crystal	symmetry	method	result
ZrTiO4	Pc	r2SCAN meta-GGA	average distance from Ti to its 5 nearest neighbors 1.937 angstrom
Pb3ZrTi2O9	Pm	r2SCAN meta-GGA	average distance from Ti to its 5 nearest neighbors 1.950 angstrom
BaPbTiSnO6	Pm	DFT (PBE)	average distance from Ti to its 5 nearest neighbors 1.971 angstrom; average distance from Sn to its 5 nearest neighbors 2.070 angstrom